First-principles data

CaPt2In5 (No. 71) / DFT (r2SCAN) / formation energy from the elements: -0.6 eV per atom
AcScUO6 (No. 163) / DFT (r2SCAN) / formation energy from the elements: -3.6 eV per atom
Cs2LiHg3F12 (R-3) / DFT (r2SCAN) / formation energy from the elements: -1.9 eV per atom
Na6HgBr6Cl2 (No. 225) / r²SCAN+rVV10 / formation energy from the elements: -1.6 eV per atom
Pa3O8 (P-62m) / DFT (r2SCAN) / formation energy from the elements: -3.6 eV per atom
SrZnGe (P-6m2) / DFT (r2SCAN) / formation energy from the elements: -0.6 eV per atom
Y2FeIr3 (No. 166) / DFT (r2SCAN) / formation energy from the elements: -0.8 eV per atom
Cs2Cu2ZrSe4 (C222) / r²SCAN+rVV10 / formation energy from the elements: -1.2 eV per atom
Na2Nb2O5Cl2 (No. 139) / DFT (r2SCAN) / formation energy from the elements: -2.6 eV per atom
BeAl2S4 (No. 82) / DFT (r2SCAN) / formation energy from the elements: -1.2 eV per atom
CsNiUS3 (Cmcm) / r²SCAN+rVV10 / formation energy from the elements: -1.5 eV per atom
SrCaCuF6 (No. 163) / DFT (r2SCAN) / formation energy from the elements: -3.3 eV per atom